r2SCAN+rVV10 gives a sheet of HfPt2S3Se3 (space group Cm) (3 layers) (remark: doubtful) an E_vac − E_CBM of 5.28 eV.
DFT (PBEsol) predicts that the Ag₂GeTe₃ (110) surface (space group Cmc2₁) (13.2 Å thin film) has an E_vac − E_CBM of 4.42 eV.
rVV10 predicts that a free-standing 2D crystal of Ca₂PbI₆ (space group P3̄1m) (1-layer-thick film) has an E_vac − E_CBM of 3.18 eV.
rVV10 predicts that a sheet of HfPt2S6 (space group R-3) (2 layers) has an E_vac − E_CBM of 4.94 eV.